DFT results

rhombohedral Cr4GeSe8 (R-3m, No. 166), Mn_Cr center (site 2 of 2), site fraction 1/8 by r2SCAN -> density of electronic states g(E) within roughly 0.4 eV on either side of the Fermi level 0.383 states/eV per atom, spin polarisation of the electronic states near the Fermi level 61.32 %, total magnetization of the cell 21.36 μB, highest spin magnetic moment among all atomic sites 3.421 μB
monoclinic ordered AgCd1.5Hg0.5AlS4 (Pm, No. 6) by PET-OMat-S (machine-learned potential) -> compression modulus 49 GPa
monoclinic MnO4Pd (C2/m, No. 12), V_O⁰ center (next to 1 Mn and 2 Pd), supercell of 36 atoms by r2SCAN+rVV10 (remark: not the ground state) -> average outward relaxation of the first-neighbor shell around the defect -0.020 angstrom, largest displacement of a host atom 0.095 angstrom
rhombohedral CuSeY2 (R-3m, No. 166), V_Cu⁰ center, supercell of 28 atoms by r2SCAN -> density of electronic states g(E) within roughly 0.4 eV on either side of the Fermi level 0.713 states/eV per atom
Ca4PbTe5 (I4/mmm), (100) surface, 4.5 Å film by LDA -> conduction band minimum below the vacuum level 3.1 eV
monoclinic CGe4Sn (Cm, No. 8) by rev-vdW-DF2 -> density of electronic states g(E) within roughly 0.4 eV on either side of the Fermi level 0.125 states/eV per atom
orthorhombic AgAu2CuSn2 (Immm, No. 71) by rev-vdW-DF2 (remark: doubtful: it relaxed to a cell whose proportions differ from the given one's by over 8%) -> density of electronic states g(E) within roughly 0.2 eV on either side of the Fermi level 0.347 states/eV per atom
tetragonal ordered Sn0.8Ge0.2Te (I4, No. 79), (110) surface plane, 13.9 Å thin film by LDA (remark: doubtful: it includes the strain energy of another functional's geometry) -> specific surface energy 0.4 J/m^2